Calculated properties

We ran r2SCAN on tetragonal MoZn2SrN4 [#92] and found that its theoretical least direct gap is 2.04 eV.
We ran r2SCAN on tetragonal WLa2O5 [#84] and found that its theoretical least direct gap is 0.43 eV.
We ran HSE06 on tetragonal CuMn4Li3P4 [#111] and found that its theoretical least direct gap is 1.19 eV.
We ran r²SCAN+rVV10 on triclinic CuInO5As [#2] and found that its theoretical least direct gap is 1.19 eV.
We ran HSE06 on NaBaGeTaO6 [F-43m] and found that its theoretical least direct gap is 5.25 eV.
When monoclinic Rh3ScO6 [#12] is calculated with r2SCAN, the theoretical least direct gap is 1.77 eV.
We ran r2SCAN on monoclinic Al3LuO6 [#15] and found that its theoretical least direct gap is 5.45 eV.
We ran HSE06 on Ba2TeSe [R-3m] and found that its theoretical least direct gap is 2.75 eV.
When YNiHfN3 [C2] is calculated with r2SCAN, the theoretical least direct gap is 0.43 eV.
When orthorhombic LaPO4 [#63] (no spin) is calculated with r²SCAN+rVV10, the theoretical least direct gap is 5.56 eV. As measured, LaPO4 (P21/c) has a band gap of 8.7 eV.
We ran HSE06 on CsSrI3 [Pnma] and found that its theoretical least direct gap is 4.56 eV.
When orthorhombic In2SrGeO6 [#43] is calculated with r2SCAN, the theoretical least direct gap is 2.53 eV.
We ran HSE06 on tetragonal ScKr2F7 [#99] and found that its theoretical least direct gap is 4.65 eV.
When monoclinic SrB4O7 [#5] is calculated with HSE06, the theoretical least direct gap is 9.48 eV, the density is 3.98 g/cm³ and the energy above competing phases is 8 meV/atom. As measured, SrB4O7 (orthorhombic, Pmn21) has a density of 4.01 g/cm³ (single crystal).
We ran HSE06 on AsSe2 [C2] and found that its theoretical least direct gap is 1.89 eV.
When tetragonal Ir6AlPt2Cu3S16 [#121] is calculated with HSE06, the theoretical least direct gap is 1.51 eV, the theoretical band gap with spin-orbit coupling is 1.51 eV, the density is 7.72 g/cm³ and the energy above competing phases is 10 meV/atom.